First-principles data

1. Al3NiCoRu (P3m1): optPBE-vdW mean atomic volume 13 A^3/atom
2. CdMgLi2Sb2 (P-4m2): DFT-LDA mean atomic volume 23 A^3/atom